Simulation summary

MS2 gives ZrNb2V3Ir2 in C2, No. 5 a DOS near E_F (about ±0.4 eV) of 0.776 states/eV per atom.
LDA gives the point defect Li_Pd (site 2 of 2) in WPd3 in I4/mmm, No. 139 (with 3.7% lithium) a DOS near E_F (about ±0.4 eV) of 0.684 states/eV per atom.
optPBE-vdW predicts that Ti2Rh6B in Fm-3m, No. 225 has a DOS near E_F (about ±0.4 eV) of 0.566 states/eV per atom.
LAK predicts that N substituting for C in Ge2C in I-4m2 (25% N) has a DOS near E_F (about ±0.4 eV) of 0.139 states/eV per atom.
HSE06 predicts that the neutral point defect Pd_Ti in TiRhPdCu in Pmmm, No. 47 (periodic cell with 32 atoms) has a DOS near E_F (about ±0.4 eV) of 0.265 states/eV per atom.
MS-B86bl predicts that the point defect Au_Rh (6-fold site) in Yb4Rh7Sb6 in Im-3m, No. 229 (1-in-14 replacement) has a DOS near E_F (about ±0.4 eV) of 0.373 states/eV per atom.
PBEsol predicts that a neutral Sc interstitial in Sc12GaAl3 in P4/mmm (32-atom cell) has a DOS near E_F (about ±0.4 eV) of 1.195 states/eV per atom.
AM05 gives V6WGe in Amm2, No. 38 a DOS near E_F (about ±0.4 eV) of 1.043 states/eV per atom.
PBEsol predicts that the point defect Li_Mg in Mg4LaZn8 in C2/m, No. 12 (1-in-8 replacement) has a DOS near E_F (about ±0.4 eV) of 0.311 states/eV per atom.
r2SCAN gives AgCu3Al12 in Fmmm a DOS near E_F (about ±0.4 eV) of 0.275 states/eV per atom.
PBEsol predicts that the neutral point defect V_Cu (next to 4 Al, 4 Co and 4 Cu) in CoCu4Al2 in I4mm, No. 107 (periodic cell with 35 atoms) has a DOS near E_F (about ±0.4 eV) of 0.622 states/eV per atom, an electron spin polarization in an energy window around E_F of -46.44 %, a total spin moment per cell of 8.211 μB and a max. atomic spin moment m_s of 1.658 μB.
HSE06 gives the neutral point defect N_i in RuRhAl12 in Amm2, No. 38 (periodic cell with 28 atoms) a DOS near E_F (about ±0.4 eV) of 0.222 states/eV per atom.